Calculations on the 5-cation-layer unsupported (011) slab of polar Pmn2_1 HfO2 (indexed on a 3.4 × 5.1 × 3.8 Å cell, with 2 H2O taken up on each face per 43 Å² cell, faces named by its polarization as cut) with r2SCAN+rVV10 (remark: not checked against measurements; the film left that phase as it relaxed, and what it became depends on the search; sensitive to the arrangement of H) yield a vacuum level at the polarization's positive face minus that at its negative face of 0.40 eV.
Calculations on a freestanding Hf0.5Zr0.5O2 membrane with (111) faces and 5 cation layers, derived from the polar oIII polymorph (Pca2_1) (1:1 replacement of O with NH on both faces, 2 per face per 45 Å² cell, Hf and Zr occupying alternate planes, polar along c) with r2SCAN on r2SCAN+rVV10 geometries (remark: not checked against measurements; sensitive to the arrangement of H) yield a vacuum level at the polarization's positive face minus that at its negative face of -1.49 eV.
Calculations on a freestanding ZrO2 membrane with (001) faces and 4 cation layers, derived from the polar oIII polymorph (Pca2_1) (polar axis along c, 2 H2O adsorbed on each surface and 1 H⁺ transferred from the positive to the negative surface per 27 Å² cell) with PBEsol on r2SCAN+rVV10 geometries (remark: not checked against measurements; sensitive to the arrangement of H) yield a vacuum level at the polarization's positive face minus that at its negative face of 0.36 eV.